Calculated properties

HgCd4Se4Te (Imm2) was studied in r2SCAN, where its orientationally averaged effective hole mass (harmonic average) equals 0.173 m_e.